First-principles data

- Na2Ca(O2)2 [C2/c]: r2SCAN formation energy -1.57 eV/atom
- Fe6Mn6Zn11O32 [C2/m]: r2SCAN+U volume 10.6 Å³/atom
- ReHfCsN4 [R-3m]: r2SCAN density 5.85 g/cm³, energy above competing phases 54 meV/atom, cohesive energy 5.62 eV/atom
- CuInO3 [Cmcm], no spin: r2SCAN density 6.61 g/cm³